Calculated properties

| Compound | Symmetry | Case | Method | Formation energy with Fermi level in mid gap [eV] |
|---|---|---|---|---|
| SbAs3Se6 | #11 | vacancy on the antimony sublattice, in the growth that favours it most | r²SCAN+rVV10 with HSE06 band edges | 0.11 |
| SrMgP3O2N5 | #14 | carbon incorporated on the oxygen sublattice, site 4e at 0.21 0.09 0.13, in the growth that favours it most | r²SCAN with HSE06 band edges | 3.63 |